First-principles data

According to r²SCAN+rVV10, MnNi₂Te₆ in P3̄1m, no. 162 has a total magnetic moment per atom of 0.35 μB/atom. According to r²SCAN+rVV10, Pt3InAs5 in P21/c has a total magnetic moment per atom of 0.00 μB/atom. At the DFT (r2SCAN) level, RhFe₂Ta in P4/mmm, no. 123 shows a total magnetic moment per atom of 0.00 μB/atom. According to r²SCAN+U, Co₂AgO₄ in P2/m, no. 10 (remark: the magnetic order is undecided) has a total magnetic moment per atom of 0.00 μB/atom.